| crystal | theory | remark | Schottky barrier Φn [eV] | Schottky barrier Φp [eV] |
|---|---|---|---|---|
| tetragonal Mn2Au (001)/triclinic HfZrO4 (001) [baddeleyite (001)] interface | r2SCAN+rVV10 with HSE06 band edges | this method failed a lab check: a barrier's change between two metals on one substrate | 1.06 | 4.30 |
| Pnma Ir2Si(010) on P3121 Te(10-10) | r2SCAN+rVV10 with HSE06 band edges | this method failed a lab check: a barrier's change between two metals on one substrate | 0.39 | 0.02 |